DFT results

[r²SCAN+SOC] (11-20) trigonal GeLa3S2 surface [No. 164], slab thickness = 10.6 Å (remark: doubtful: it includes the strain energy of another functional's geometry): surface energy per unit area = 1.1 J/m²
[DFT-r2SCAN] Mg2Pd3Sn2 [R3m], Ag substituting for Pd (site 2 of 3), 1 in 12: energy of substitution = 1.4 eV
[r²SCAN+SOC] orthorhombic NbPd2 [No. 71], Bi replacing Nb (Bi_{Nb}), substitution level 1/9 (remark: doubtful: it includes the strain energy of another functional's geometry): energy of substitution = 1.8 eV
[DFT-HSE06] monoclinic sodium yttrium diphosphate [No. 4]: a = 7.091 Å, lattice parameter b = 5.402 Å, lattice constant c = 8.720 Å
[HISS] rhombohedral In2O5Zn2 [No. 160], Se replacing O (Se_{O}) (site 5 of 5), substitution level 1/20: calculated largest energy gap near the Fermi level = 2.369 eV, calculated HOMO-LUMO gap = 2.369 eV [measured: In2O5Zn2 (phase not stated): band gap = 2.9 eV (3.6e+20 carriers per cm³)]
[HSE12s] (101) tetragonal Cr2Rh3Zn surface [No. 123], slab thickness = 8.5 Å: near-Fermi-level density of states (DOS, window half-width ≈ 0.2 eV) = 0.304 states/eV per atom, DOS spin polarization near E_F = 14.98 %, maximum local spin moment = 3.774 Bohr magnetons
[PET-MAD-S 1.6 (machine-learned potential)] hexagonal IrMg3Y3Zn2 [No. 189]: volume = 22 A^3/atom
[DFT-r2SCAN] MgScGa [P63/mmc]: formation enthalpy = -0.5 eV/atom